| formula | symmetry | case | method | remark | result |
|---|---|---|---|---|---|
| AuSiY (11-20) | P6_3mc | 8.5 Å film | r2SCAN+D3(BJ)-ATM+SOC | doubtful | density of states within about 0.2 eV of the Fermi level 0.296 states/eV per atom |
| GeLaTa | P4/nmm | substitutional Ga impurity at the Ge site (Ga_Ge), 1 in 8 | rev-vdW-DF2 | doubtful: it includes the strain energy of another functional's geometry | substitution energy 0.77 eV |
| GaMnZn11 | Cm | - | PBEsol | - | net magnetic moment 0.13 μB/atom |
| C3Si4Sn | R3m | neutral Sn vacancy (V_Sn), 32-atom cell | r2SCAN | - | mean outward shift of the defect site's first shell of neighbours 0.045 Å; largest shift of a host atom 0.141 Å |
| dizirconium carbide | R-3m | - | PET-OMAD-S (machine-learned potential) | - | volume 16.9 Å³/atom |
| AuCuInPt (100) | I-4m2 | 9.9 Å film | r2SCAN | doubtful | density of states within about 0.2 eV of the Fermi level 0.372 states/eV per atom |
| Te3TiZr | P-1 | substitutional Br impurity at the Te site (Br_Te) (4-fold site), 1 in 18 | r2SCAN | - | lattice constant a 3.923 Å; lattice constant b 7.159 Å; lattice constant c 9.940 Å; mean distance from the doped site to its 4 nearest neighbours 2.824 Å; change in volume per atom -1.095 % |
| Co2Ge3O8 | C2/m | (100) surface, 9.5 Å film | r2SCAN | - | largest spin moment on one atom 2.595 μB |
| O8SiZr3 | I-42m | - | r2SCAN | - | calculated widest gap near the Fermi level 4.532 eV; calculated gap between filled and empty levels 4.532 eV |
| rock-salt InSe | Fm-3m | V substituting for In, 25% V | r2SCAN | - | density of states within about 0.4 eV of the Fermi level 0.453 states/eV per atom; spin polarisation near the Fermi level 23.52 %; net spin moment of the cell 3.027 μB; largest spin moment on one atom 2.839 μB |
| Al2Au3NiZr2 | P3m1 | neutral C interstitial (C_i), 32-atom cell | LDA | - | density of states within about 0.4 eV of the Fermi level 0.425 states/eV per atom |
| Cu7Sn | Fm-3m | neutral Cu antisite on the Sn site (Cu_Sn), 32-atom cell | r2SCAN | - | mean outward shift of the defect site's first shell of neighbours -0.079 Å; largest shift of a host atom 0.079 Å |